We ran RPBE//r2SCAN+rVV10 on 4H-SiC(0001), with one H on each top Si atom, after adsorbing 4.1 HF per nm² (0.98 nm² slab cell) (remark: a rebuilt layer, which a real surface needn't reach; on the hexagonally stacked one of this polytype's two terraces; r2SCAN+rVV10 missed its lab check on level shifts) and found that its shift of the vacuum level from the unmodified surface (against the potential deep in the slab) is 0.39 eV.
We ran a collision-limit estimate on r2SCAN-D4//PBE0-D3(BJ) with Lindemann falloff on the gas-phase reaction Mo(CH2CHCH2)Cp(CO)2 → Mo(CH2CHCH2)Cp(CO) + CO (remark: not checked against measurements; a ground state's spin is unsure) and found that its log10 of an upper bound on the rate constant in s⁻¹ (300 °C, in 100 Pa of N2) is -2.4.